Calculated properties

crystal	space group	system	functional	result
CaCsF₂H	P4/mmm	rubidium at the cesium position, 1 in every 8 substituted	SevenNet-0 (machine-learned potential)	substitutional energy 0.0 eV
Ta5Rh4Pd	P4/mmm	-	vdW-DF-C09	near-Fermi-level density of states (DOS, window half-width ≈ 0.2 eV) 0.754 states/eV per atom
TiCr2	Fd-3m	Ca substituting for Ti, 1 in 8	mBEEF	near-Fermi-level density of states (DOS, window half-width ≈ 0.4 eV) 0.859 states/eV per atom
FInO₃Se	P2₁/m	(1 0 0)-oriented surface, slab thickness = 8.4 Å	DFT-LDA	calculated E_g 2.6 eV